compound  space group  case  theory  remark  E_surf [J m⁻²]
V4Mo(0001) slab  R-3m, No. 166  17.4 Å film  vdW-DF2  doubtful: it includes the strain energy of another functional's geometry  2.81